DFT results

cubic BAs, Mo_{i} defect; hybrid DFT (HSE06); dNN(Mo–B) at q = +1 2.07 Å; dNN(Mo–B) at q = 0 2.09 Å